Task: estimate the LAK on r2SCAN geometries result for an O atom (bonded to 3 In and 1 Ga; 3.13 Å from the defect) at an O vacancy holding one H (charge -1; as H on metal; the missing O was bonded to 2 In and 2 Zn; nearest metals Zn at 1.7 Å, Zn at 1.9 Å, In at 2.4 Å, Zn at 2.5 Å and Ga at 3.2 Å) in a-In–Ga–Zn–O with cation ratio In:Ga:Zn = 3:1:1 (remark: such values missed their lab check; a learned potential made the glass; it may ionize in a larger cell; metals trap two of the electrons, and in HSE06 such forms are almost never as stable as charge +1; includes a lasting rearrangement of the glass; the sign means little, as η is near 1).
Answer: ¹⁷O C_Q 2.67 MHz

Task: estimate the r2SCAN with half a core hole result for an O atom (of a hydroxyl; neighbours Zn at 1.98 Å (which has 4 O), Zn at 2.00 Å (4 O), Zn at 2.09 Å (4 O); H at 1.022 Å; 1.02 Å from the defect) at interstitial H (charge +1; as a hydroxyl; nearest metals Zn at 2.3 Å, Zn at 2.3 Å, Zn at 2.7 Å, Zn at 2.7 Å and Ga at 2.8 Å) in a-In–Ga–Zn–O with cation ratio In:Ga:Zn = 2:1:3 (remark: such values missed their lab check; a learned potential made the glass).
Answer: chemical shift of the O K absorption edge onset vs. the same atom with the defect absent 2.17 eV and O K-edge XANES centroid shift (same atom, with defect minus without) 1.54 eV

Task: estimate the ωB97M-V/SMD//B3LYP-D4 result for the aqueous TS2 of Si-O bond dissociation in Si(CH<sub>3</sub>)(OH)<sub>2</sub>-OSiH<sub>3</sub> (low-k organosilicate cluster) by HF (6 further explicit waters, etchant at 1 mol/L, associative path; at this point: Si-O breaks and H transfer).
Answer: Si-O Wiberg bond order (bond to the leaving group) 0.35, intrinsic atomic orbital partial charge on the central silicon atom 1.82 e and net atomic charge of the leaving O from IAO population analysis -0.94 e

Q: What does r2SCAN give for an O atom (of a hydroxyl; neighbours Zn at 2.01 Å (which has 4 O), Zn at 2.10 Å (4 O), In at 2.15 Å (5 O); H at 0.997 Å; 1.0 Å from the defect) at interstitial H (charge +1; as a hydroxyl; nearest metals Zn at 2.4 Å, Zn at 2.4 Å, Zn at 2.5 Å, Zn at 2.6 Å and Zn at 2.7 Å) in amorphous In-Zn oxide (In:Zn = 1:5) (remark: such values missed their lab check; a learned potential made the glass; includes a lasting rearrangement of the glass)?
A: The ¹⁷O C_Q is -4.15 MHz and the EFG asymmetry parameter η is 0.32.

Task: estimate the r2SCAN+rVV10 result for a surface W atom (bonded to 10 W, and to N of the adsorbate; 0.1 Å above the adsorbate-free surface's top heavy atom) beside intact adsorbed HNMe2 on bare (110)-oriented tungsten surface (surface coverage 0.88 nm⁻²).
Answer: shortest W-W bond distance 2.74 Å, largest bonded W–W distance 3.20 Å and bond length between surface W and adsorbate N 2.31 Å

Q: What does r2SCAN give for a free-standing 1.02 nm diameter [100] nanowire of TiSi (Pnma) (36 atoms per repeat, as Ti18Si18) (remark: magnetic here, unlike the bulk, perhaps spuriously; functionals differ widely on its moments)?
A: The N(E<sub>F</sub>) is 0.358 states/(eV atom).

Task: estimate the HSE06 result for Al on Si's site next to a vacancy of N in beta-Si3N4 (P63/m) (on the N site with 3 Si neighbours at a mean 1.73 Å, net spin 0 μB at charge 0 and 1 μB at charge -1) (remark: such values missed their lab check).
Answer: E<sub>rel</sub> (q = 0, from the q = -1 geometry) 1.05 eV, Huang–Rhys factor on the q = 0 potential energy surface, starting from the q = -1 structure 29, effective vibrational energy ħΩ of the charge 0 state along the 0/-1 configuration coordinate 30 meV, E<sub>rel</sub> (q = -1, from the q = 0 geometry) 1.15 eV, Huang–Rhys factor on the q = -1 potential energy surface, starting from the q = 0 structure 27 and effective vibrational energy ħΩ of the charge -1 state along the 0/-1 configuration coordinate 37 meV

Q: What does r2SCAN+rVV10 give for the band of the antisymmetric Si-C stretch of CH3 bonded to Si (mixed with the rock of CH3 bonded to Si; 2 modes per cell) at the reacting site after the step O-H* + SiMe3(NMe2) → O-SiMe3* + HNMe2 on amorphous HfO<sub>2</sub> with 6.7 OH/nm² (simulation cell of 1.2 nm²) (remark: not checked against measurements; one small patch, and a learned potential made the glass; the product may have lower forms)?
A: The surface-normal component of the infrared intensity per cell is 2.4 km/mol.